DFT results

Task: estimate the r²SCAN result for rhombohedral K$_{4}$CdBi$_{2}$ (R$\bar{3}$m).
Answer: modulus of rigidity (G) 5 GPa and Young's modulus E 14 GPa

Q: What does r²SCAN give for ThRu4P12 (Im-3) (no spin)?
A: The formation enthalpy is -0.8 eV per atom.

Task: estimate the rev-vdW-DF2 result for rhombohedral Ga$_{2}$S$_{3}$ (R$\bar{3}$m).
Answer: net spin moment 0.0 μB/atom

Task: estimate the r²SCAN, for one domain at 0 K result for orthorhombic LaAl$_{2}$N$_{3}$ (Cmc2$_{1}$).
Answer: abs(d$_{33}$) 0.6 pC/N

Q: What does r²SCAN give for CuRu2O4 (Fd-3m)?
A: The highest magnetic moment on any atom is 0.89 Bohr magnetons, the net magnetization is 0.46 T, the magnitude of the spin polarization at the Fermi level is 100 % and the energy of the lowest non-ferromagnetic order relative to the ferromagnetic state is 26 meV per magnetic atom.

Q: What does HSE06+D3 give for Li4Be2As2S (P-3m1)?
A: The calculated VBM–CBM gap is 1.6 eV.

Task: estimate the HSE06 result for hexagonal BaAgP (P6$_{3}$/mmc).
Answer: calculated VBM–CBM gap 0.8 eV

Task: estimate the PBE0 result for calcite LuBO$_{3}$.
Answer: net spin moment 0.0 μB/atom

Q: What does r²SCAN+rVV10, from the optical spectrum give for hexagonal PtTe (P6$_{3}$/mmc)?
A: The conduction-electron plasma energy is 7.10 eV.

Q: What does r²SCAN give for orthorhombic Sr$_{2}$Ga$_{2}$O$_{5}$ (Pbca)?
A: The formation enthalpy is -2.6 eV per atom.

Task: estimate the r²SCAN result for the (20-3) surface of CoOs2P6 (P-1) (no spin).
Answer: surface formation energy 1.6 J/m2

Experimentally, ZrO2 (phase not stated) has a mean surface energy of 0.6 J/m².
Q: What does r²SCAN give for a (011)-oriented orthorhombic-I ZrO$_{2}$ surface?
A: The surface formation energy is 1.6 J/m2.

Q: What does r²SCAN with independent particles and HSE06's gap, where absorption reaches 1 per μm give for HgIn2Se2 (P-3m1)?
A: The photon energy at which the absorption coefficient reaches 1 μm⁻¹ is 1.13 eV.

Q: What does HSE06+D3 give for CuSe (P63/mmc)?
A: The calculated VBM–CBM gap is 0.0 eV.

Q: What does r²SCAN give for Ni2OsIr2 (C2/m)?
A: The bandwidth of hyperbolic dispersion is 0.00 eV, the chroma is 2, the L* value is 88, the a* is -2, the b* value is 0.0 and the minimum plasma frequency over polarization directions is 3.61 eV.

Q: What does Boltzmann equation in r²SCAN, with Mg's mass set to 65.4 give for MgCo2O4 (Fd-3m) (temperature: 300, mass of: Mg, mass: 65.4)?
A: The relative coherence contribution to the lattice thermal conductivity at 300 K (BTE, r2SCAN, one element's mass changed) is 1.82 %, the four-phonon scattering fraction for heat-carrying modes at 300 K from the Boltzmann transport equation with r2SCAN and an altered atomic mass for one element is 2.4 %, the phonon mean free path at 50% cumulative lattice thermal conductivity at 300 K (BTE, r2SCAN, one element's mass changed) is 146.2 nm, the BTE-calculated LTC along the a axis at 300 K using r2SCAN with one element assigned a different mass is 50.93 W/m·K, the r2SCAN lattice thermal conductivity κ$_{lat}$ in the b direction at 300 K from the Boltzmann transport equation with one element's mass altered is 50.93 W/m·K and the c-axis lattice thermal conductivity at 300 K from the Boltzmann transport equation in r2SCAN with the atomic mass of one element altered is 50.93 W/m·K.

Q: What does r²SCAN give for orthorhombic Ba$_{3}$SiTe$_{4}$Br$_{2}$ (Cmc2$_{1}$)?
A: The bulk modulus is 25 GPa.

Q: What does r²SCAN give for trigonal ScAl$_{4}$Ti$_{5}$N$_{10}$ (P3m1)?
A: The mass density is 4.40 g/cm³, the decomposition energy (negative if stable) is 77 meV/atom, the E$_{coh}$ is 6.25 eV per atom and the density of states at the Fermi level is 0.23 per eV per atom.

Task: estimate the r²SCAN result for cubic Sc$_{3}$MgRu$_{4}$ (Im$\bar{3}$m).
Answer: mass density 7.34 g/cm³, decomposition energy (negative if stable) 96 meV/atom, E$_{coh}$ 5.22 eV per atom and density of states at the Fermi level 0.97 per eV per atom

In the lab, Nd2Sn2O7 (Fd-3m) shows a band gap of 3.5 eV (pyrochlore).
Q: What does HSE06 give for pyrochlore Nd$_{2}$Sn$_{2}$O$_{7}$ (remark: 4f levels left out)?
A: The calculated VBM–CBM gap is 4.4 eV.

Q: What does r²SCAN give for tetragonal AlTaO$_{4}$ (I4$_{1}$md)?
A: The formation enthalpy is -3.2 eV per atom.

Task: estimate the r²SCAN result for trigonal SrPa$_{2}$O$_{6}$ (P$\bar{3}$m1).
Answer: aa component of the lattice thermal conductivity tensor at 300 K (BTE with r2SCAN force constants) 8.21 W/m·K, b-axis lattice thermal conductivity at 300 K from the Boltzmann transport equation with r2SCAN 8.21 W/m·K, c-axis lattice thermal conductivity at 300 K from the Boltzmann transport equation with r2SCAN 5.28 W/m·K, phonon mean-free-path at a normalised accumulated thermal conductivity of 0.5 at 300 K (Peierls–Boltzmann equation, r²SCAN) 21.3 nm, average LTC at 300 K excluding isotope scattering, from r2SCAN Boltzmann transport calculations 7.24 W/m·K and four-phonon scattering fraction for heat-carrying modes at 300 K from the Boltzmann transport equation with r2SCAN 4.1 %

Task: estimate the r²SCAN, for the best-conducting or the mean polarisation result for hexagonal SrNiH$_{3}$ (P6$_{3}$/mmc) (remark: above a zero of ε1 at 0.19 eV that is too damped to count).
Answer: energy ħω_pl of the lowest plasma resonance (highest-conductivity or mean polarisation) 1.49 eV

Task: estimate the r²SCAN result for trigonal BeGa$_{2}$ThN$_{4}$ (P3$_{1}$21).
Answer: volume 12 Å³/atom

Q: What does r²SCAN give for orthorhombic CaB$_{2}$C$_{14}$ (Fmm2)?
A: The formation enthalpy is -0.1 eV per atom.

Q: What does r²SCAN+DMFT at 600 K with no U on the anions give for LiMn3Te4 (Pm-3m) (double counting: following, bands: r2scan, kelvin: 600, wavelength: 5000)?
A: The band gap in the paramagnetic state (DMFT optics) is 0.0 eV, the 5000 nm optical reflectivity within DMFT is 77 %, the DMFT absorption coefficient at 5000 nm is 18.7 per μm, the DMFT optical spectral weight below 0.5 eV relative to band theory is 44 %, the DMFT-calculated solar-weighted absorptance of the optically smooth metal is 72 % and the DMFT luminous transmittance of a 10 nm thick metallic film is 68 %.

Q: What does Boltzmann equation in r²SCAN give for BePo (P63mc) (temperature: 300)?
A: The isotropic average of the lattice thermal conductivity tensor at 300 K (Boltzmann transport, r2SCAN meta-GGA) is 36.18 W/m·K, the lattice contribution to the thermal conductivity along the least conducting axis at 300 K, calculated by solving the BTE with the r²SCAN functional is 35.10 W/m·K, the κ$_{L}$,max/κ$_{L}$,min at 300 K (r2SCAN, BTE) is 1.05, the mean relative phonon linewidth at 300 K (BTE, r2SCAN) is 0.59 % and the proportion of κ$_{L}$ due to wave-like phonon tunnelling at 300 K (Boltzmann equation, r2SCAN) is 0.08 %.

Task: estimate the GGA-PBEsol result for monoclinic Ti$_{7}$O$_{8}$N$_{3}$ (C2/m) (wavelength: 555, thickness: 200).
Answer: polarised reflectance contrast ΔR at 555 nm 4 points

Q: What does at 0 K, the Pockels tensor give for triclinic KNaSb$_{2}$Se$_{4}$ (P$\bar{1}$)?
A: The maximum r$_{ij}$^S is 0.00 pm/V, the constant-strain n³r normalised by the permittivity along the field for the most favourable direction is 0.00 pm/V and the max. n³r^S is 0.00 pm/V.

Task: estimate the r²SCAN result for rhombohedral ZnBe$_{4}$Se$_{5}$ (R3m).
Answer: bulk modulus 76 GPa

Q: What does the Bethe-Salpeter equation (on r²SCAN's bands) give for NaFeAlH6 (P312)?
A: The BSE binding energy of the lowest singlet exciton is 0.961 eV, the singlet–triplet energy gap ΔE$_{ST}$ is 374.9 meV, the first bright exciton's oscillator strength in its most strongly absorbed polarisation is 0.3 per nm³, the total oscillator strength of the first bright excitonic transition is 0.19 per nm³, the E(first non-dark singlet) − E(S$_{1}$) is 0.000 meV and the energy offset ΔE of the lowest optically bright exciton from the lowest singlet state is 676 meV.

Task: estimate the HSE06, on the structure from r²SCAN+U, of the electrons alone, at long wavelengths result for tetragonal Li$_{2}$MnF$_{4}$ (P4$_{1}$22).
Answer: refractive index 1.432 and optical anisotropy Δn 0.001